Calculated properties

At the r2SCAN+rVV10 level, a-Al–Si–Y–O (23.3 at.% Al, 8.8 at.% Si, 6.1 at.% Y and 61.8 at.% O) (remark: a learned potential made the glass) shows a Cahill-Pohl minimum thermal conductivity at 300 K of 1.2 W/(m·K), a κ_min (Cahill-Pohl, high-T limit) of 1.5 W/(m·K), a longitudinal sound velocity of 6.74 km s⁻¹ and a transverse speed of sound of 3.64 km s⁻¹.
According to r2SCAN+rVV10, amorphous Ge36Sb16Te31Se17 (remark: a learned potential made the glass; its conductivities tend to be high) has a Cahill-Pohl minimum thermal conductivity at 300 K of 0.30 W/(m·K), a κ_min (Cahill-Pohl, high-T limit) of 0.30 W/(m·K), a longitudinal sound velocity of 2.51 km s⁻¹ and a transverse speed of sound of 1.37 km s⁻¹.
According to r2SCAN+rVV10, amorphous Si58N42 at 2.717 g/cm³ (remark: a learned potential made the glass) has a Cahill-Pohl minimum thermal conductivity at 300 K of 1.4 W/(m·K), a κ_min (Cahill-Pohl, high-T limit) of 1.9 W/(m·K), a longitudinal sound velocity of 9.12 km s⁻¹ and a transverse speed of sound of 5.37 km s⁻¹.
At the r2SCAN+rVV10 level, a-BC:H (5 at.% B, 80 at.% C and 15 at.% H, 1.950 g/cc) (remark: a learned potential made the glass) shows a Cahill-Pohl minimum thermal conductivity at 300 K of 1.8 W/(m·K), a κ_min (Cahill-Pohl, high-T limit) of 3.0 W/(m·K), a longitudinal sound velocity of 10.8 km s⁻¹ and a transverse speed of sound of 6.23 km s⁻¹.
At the r2SCAN+rVV10 level, amorphous Si80Al20 oxynitride with 48% N (remark: a learned potential made the glass) shows a Cahill-Pohl minimum thermal conductivity at 300 K of 1.4 W/(m·K), a κ_min (Cahill-Pohl, high-T limit) of 1.9 W/(m·K), a longitudinal sound velocity of 8.22 km s⁻¹ and a transverse speed of sound of 4.78 km s⁻¹.
At the r2SCAN+rVV10 level, a-Hf–Al–O (18.8 at.% Hf, 17.4 at.% Al and 63.8 at.% O) (remark: a learned potential made the glass) shows a Cahill-Pohl minimum thermal conductivity at 300 K of 1.1 W/(m·K), a κ_min (Cahill-Pohl, high-T limit) of 1.3 W/(m·K), a longitudinal sound velocity of 5.63 km s⁻¹ and a transverse speed of sound of 2.93 km s⁻¹.
According to r2SCAN+rVV10, amorphous La50Hf28Nb22 oxide (remark: a learned potential made the glass) has a Cahill-Pohl minimum thermal conductivity at 300 K of 0.77 W/(m·K), a κ_min (Cahill-Pohl, high-T limit) of 0.83 W/(m·K), a longitudinal sound velocity of 4.48 km s⁻¹ and a transverse speed of sound of 2.25 km s⁻¹.
At the r2SCAN+rVV10 level, a-Sn–Ga–Al–Zn–O (16 at.% Sn, 13.8 at.% Ga, 4.9 at.% Al, 2.6 at.% Zn and 62.7 at.% O) (remark: a learned potential made the glass) shows a Cahill-Pohl minimum thermal conductivity at 300 K of 1.0 W/(m·K), a κ_min (Cahill-Pohl, high-T limit) of 1.2 W/(m·K), a longitudinal sound velocity of 5.44 km s⁻¹ and a transverse speed of sound of 2.90 km s⁻¹.
According to r2SCAN+rVV10, a-Hf–Y–Al–O–N (21.1 at.% Hf, 11.6 at.% Y, 8.7 at.% Al, 31.1 at.% O and 27.6 at.% N) (remark: a learned potential made the glass) has a Cahill-Pohl minimum thermal conductivity at 300 K of 0.90 W/(m·K), a κ_min (Cahill-Pohl, high-T limit) of 1.0 W/(m·K), a longitudinal sound velocity of 4.96 km s⁻¹ and a transverse speed of sound of 2.55 km s⁻¹.
According to r2SCAN+rVV10, amorphous Al47Hf36La17 oxide (remark: a learned potential made the glass) has a Cahill-Pohl minimum thermal conductivity at 300 K of 0.99 W/(m·K), a κ_min (Cahill-Pohl, high-T limit) of 1.1 W/(m·K), a longitudinal sound velocity of 5.30 km s⁻¹ and a transverse speed of sound of 2.82 km s⁻¹.
At the r2SCAN+rVV10 level, a-GaAsSe (atomic ratio Ga:As:Se = 30:21:49) (remark: a learned potential made the glass; its conductivities tend to be high) shows a Cahill-Pohl minimum thermal conductivity at 300 K of 0.39 W/(m·K), a κ_min (Cahill-Pohl, high-T limit) of 0.40 W/(m·K), a longitudinal sound velocity of 3.03 km s⁻¹ and a transverse speed of sound of 1.71 km s⁻¹.
At the r2SCAN+rVV10 level, a-GaGeTeSe (atomic ratio Ga:Ge:Te:Se = 11:19:58:12) (remark: a learned potential made the glass; its conductivities tend to be high) shows a Cahill-Pohl minimum thermal conductivity at 300 K of 0.26 W/(m·K), a κ_min (Cahill-Pohl, high-T limit) of 0.26 W/(m·K), a longitudinal sound velocity of 2.32 km s⁻¹ and a transverse speed of sound of 1.28 km s⁻¹.
At the r2SCAN+rVV10 level, amorphous Si95P5 oxide (remark: a learned potential made the glass) shows a Cahill-Pohl minimum thermal conductivity at 300 K of 1.0 W/(m·K), a κ_min (Cahill-Pohl, high-T limit) of 1.1 W/(m·K), a longitudinal sound velocity of 5.69 km s⁻¹ and a transverse speed of sound of 3.34 km s⁻¹.
According to r2SCAN+rVV10, amorphous La49Al23Zr16Sc12 oxide (remark: a learned potential made the glass) has a Cahill-Pohl minimum thermal conductivity at 300 K of 0.89 W/(m·K), a κ_min (Cahill-Pohl, high-T limit) of 1.0 W/(m·K), a longitudinal sound velocity of 5.22 km s⁻¹ and a transverse speed of sound of 2.67 km s⁻¹.
According to r2SCAN+rVV10, a-Al–B–O (21.6 at.% Al, 18.4 at.% B and 60 at.% O) (remark: a learned potential made the glass) has a Cahill-Pohl minimum thermal conductivity at 300 K of 1.3 W/(m·K), a κ_min (Cahill-Pohl, high-T limit) of 1.6 W/(m·K), a longitudinal sound velocity of 6.74 km s⁻¹ and a transverse speed of sound of 3.79 km s⁻¹.
At the r2SCAN+rVV10 level, a-Hf–Lu–Al–O–N (20.8 at.% Hf, 15.8 at.% Lu, 5 at.% Al, 29.2 at.% O and 29.2 at.% N) (remark: a learned potential made the glass) shows a Cahill-Pohl minimum thermal conductivity at 300 K of 0.84 W/(m·K), a κ_min (Cahill-Pohl, high-T limit) of 0.92 W/(m·K), a longitudinal sound velocity of 4.62 km s⁻¹ and a transverse speed of sound of 2.39 km s⁻¹.
At the r2SCAN+rVV10 level, amorphous Ta84W16 oxide (remark: a learned potential made the glass) shows a Cahill-Pohl minimum thermal conductivity at 300 K of 0.68 W/(m·K), a κ_min (Cahill-Pohl, high-T limit) of 0.71 W/(m·K), a longitudinal sound velocity of 3.71 km s⁻¹ and a transverse speed of sound of 2.05 km s⁻¹.
According to r2SCAN+rVV10, a-GeAsSe (atomic ratio Ge:As:Se = 19:17:64) (remark: a learned potential made the glass; its conductivities tend to be high) has a Cahill-Pohl minimum thermal conductivity at 300 K of 0.24 W/(m·K), a κ_min (Cahill-Pohl, high-T limit) of 0.24 W/(m·K), a longitudinal sound velocity of 2.09 km s⁻¹ and a transverse speed of sound of 1.10 km s⁻¹.
At the r2SCAN+rVV10 level, amorphous Al78La22 oxide (remark: a learned potential made the glass) shows a Cahill-Pohl minimum thermal conductivity at 300 K of 1.1 W/(m·K), a κ_min (Cahill-Pohl, high-T limit) of 1.3 W/(m·K), a longitudinal sound velocity of 6.16 km s⁻¹ and a transverse speed of sound of 3.33 km s⁻¹.
At the r2SCAN+rVV10 level, a-In–W–O (35.1 at.% In, 3.1 at.% W and 61.8 at.% O) (remark: a learned potential made the glass) shows a Cahill-Pohl minimum thermal conductivity at 300 K of 0.87 W/(m·K), a κ_min (Cahill-Pohl, high-T limit) of 0.96 W/(m·K), a longitudinal sound velocity of 4.84 km s⁻¹ and a transverse speed of sound of 2.39 km s⁻¹.
According to r2SCAN+rVV10, a-SiBN:H (50 at.% Si, 10 at.% B, 13 at.% N and 27 at.% H, 1.971 g/cc) (remark: a learned potential made the glass) has a Cahill-Pohl minimum thermal conductivity at 300 K of 1.1 W/(m·K), a κ_min (Cahill-Pohl, high-T limit) of 1.4 W/(m·K), a longitudinal sound velocity of 6.77 km s⁻¹ and a transverse speed of sound of 3.98 km s⁻¹.
According to r2SCAN+rVV10, a-Ga–Zn–O (31.9 at.% Ga, 10.1 at.% Zn and 58 at.% O) (remark: a learned potential made the glass) has a Cahill-Pohl minimum thermal conductivity at 300 K of 0.99 W/(m·K), a κ_min (Cahill-Pohl, high-T limit) of 1.1 W/(m·K), a longitudinal sound velocity of 5.20 km s⁻¹ and a transverse speed of sound of 2.70 km s⁻¹.
At the r2SCAN+rVV10 level, a-Ti–Bi–O (18.5 at.% Ti, 17.8 at.% Bi and 63.7 at.% O) (remark: a learned potential made the glass) shows a Cahill-Pohl minimum thermal conductivity at 300 K of 0.72 W/(m·K), a κ_min (Cahill-Pohl, high-T limit) of 0.77 W/(m·K), a longitudinal sound velocity of 3.90 km s⁻¹ and a transverse speed of sound of 2.05 km s⁻¹.
According to r2SCAN+rVV10, amorphous Zr56Hf44 oxide (remark: a learned potential made the glass) has a Cahill-Pohl minimum thermal conductivity at 300 K of 0.99 W/(m·K), a κ_min (Cahill-Pohl, high-T limit) of 1.1 W/(m·K), a longitudinal sound velocity of 5.33 km s⁻¹ and a transverse speed of sound of 2.71 km s⁻¹.
According to r2SCAN+rVV10, amorphous C63H20Si10N7 at 2.733 g/cm³ (remark: a learned potential made the glass; the glass is under strong stress) has a Cahill-Pohl minimum thermal conductivity at 300 K of 1.9 W/(m·K), a κ_min (Cahill-Pohl, high-T limit) of 4.0 W/(m·K), a longitudinal sound velocity of 12.2 km s⁻¹ and a transverse speed of sound of 7.01 km s⁻¹.
At the r2SCAN+rVV10 level, a-In–Zn–O (35.7 at.% In, 5.3 at.% Zn and 58.9 at.% O) (remark: a learned potential made the glass) shows a Cahill-Pohl minimum thermal conductivity at 300 K of 0.89 W/(m·K), a κ_min (Cahill-Pohl, high-T limit) of 0.99 W/(m·K), a longitudinal sound velocity of 5.02 km s⁻¹ and a transverse speed of sound of 2.47 km s⁻¹.
At the r2SCAN+rVV10 level, a-GeSiAsSe (atomic ratio Ge:Si:As:Se = 30:12:28:30) (remark: a learned potential made the glass; its conductivities tend to be high) shows a Cahill-Pohl minimum thermal conductivity at 300 K of 0.41 W/(m·K), a κ_min (Cahill-Pohl, high-T limit) of 0.42 W/(m·K), a longitudinal sound velocity of 3.08 km s⁻¹ and a transverse speed of sound of 1.74 km s⁻¹.
At the r2SCAN+rVV10 level, a-Al–Si–O (19.8 at.% Al, 16.8 at.% Si and 63.4 at.% O) (remark: a learned potential made the glass) shows a Cahill-Pohl minimum thermal conductivity at 300 K of 1.2 W/(m·K), a κ_min (Cahill-Pohl, high-T limit) of 1.5 W/(m·K), a longitudinal sound velocity of 6.50 km s⁻¹ and a transverse speed of sound of 3.77 km s⁻¹.
According to r2SCAN+rVV10, amorphous In69Zn31 oxide (remark: a learned potential made the glass) has a Cahill-Pohl minimum thermal conductivity at 300 K of 0.90 W/(m·K), a κ_min (Cahill-Pohl, high-T limit) of 1.0 W/(m·K), a longitudinal sound velocity of 4.97 km s⁻¹ and a transverse speed of sound of 2.47 km s⁻¹.
At the r2SCAN+rVV10 level, a-Si–Mg–P–O (20 at.% Si, 7.3 at.% Mg, 7.3 at.% P and 65.5 at.% O) (remark: a learned potential made the glass) shows a Cahill-Pohl minimum thermal conductivity at 300 K of 1.1 W/(m·K), a κ_min (Cahill-Pohl, high-T limit) of 1.2 W/(m·K), a longitudinal sound velocity of 5.69 km s⁻¹ and a transverse speed of sound of 3.35 km s⁻¹.
According to r2SCAN+rVV10, a-Al–La–O–N (22.5 at.% Al, 19.2 at.% La, 50.2 at.% O and 8.2 at.% N) (remark: a learned potential made the glass) has a Cahill-Pohl minimum thermal conductivity at 300 K of 0.90 W/(m·K), a κ_min (Cahill-Pohl, high-T limit) of 1.0 W/(m·K), a longitudinal sound velocity of 5.28 km s⁻¹ and a transverse speed of sound of 2.70 km s⁻¹.
At the r2SCAN+rVV10 level, a-BCN:H (48 at.% B, 8 at.% C, 39 at.% N and 5 at.% H, 3.013 g/cc) (remark: a learned potential made the glass; the glass is under strong stress) shows a Cahill-Pohl minimum thermal conductivity at 300 K of 1.9 W/(m·K), a κ_min (Cahill-Pohl, high-T limit) of 5.0 W/(m·K), a longitudinal sound velocity of 14.0 km s⁻¹ and a transverse speed of sound of 8.50 km s⁻¹.